Simulation summary

r2SCAN+rVV10 predicts that the reaction Al-O + NH3 → Al-NH2 + H-O of one molecule with one Al-O bond in amorphous LaAlO₃ network (at one 1.81 Å bond picked as typical, with the attacked Al bonded to 4 O, and the leaving O to 2 Al and 2 La at angles of 94°, 97° and 158° to the bond, at the transition state) (remark: a learned potential made the glass; other bonds change too; the attacked bond doesn't fully break) has an interatomic distance from the attacked Al center to the leaving-group O of 1.87 Å, a distance of the molecule's nitrogen atom from the attacked aluminum atom of 2.42 Å, an interatomic distance between the reacting molecule's N and the migrating H of 2.12 Å and an O(leaving)–H(transferred) distance of 0.97 Å.